[r2SCAN+U] LaNi2O4 in C2/c, monoclinic: elastic stiffness C46 = 3.2 GPa
[r2SCAN+rVV10 shifted to the HSE06 gap] RbHoSe4 in P4/nbm: static refractive index n(0) = 2.59, optical permittivity ε_opt = 6.73, RI at 589 nm = 2.88, long-wavelength Δn = 0.560, Δn at 589 nm = 0.786, photon energy hν at the 1 per micron onset of direct absorption = 2.42 eV
[r2SCAN+U] YVO3 in P63cm, hexagonal: average Y Bader charge = 2.23 e, average V Bader charge = 1.92 e, average O Bader charge = -1.38 e
[r2SCAN+U shifted to the HSE06 gap] LiMn(CO3)(SO4) in P21: index of refraction for b-polarized light (589 nm) = 1.53, principal refractive index at 589 nm (axis close to the bc-plane normal) = 1.67, refractive index at 589 nm at 5° to the c axis = 1.88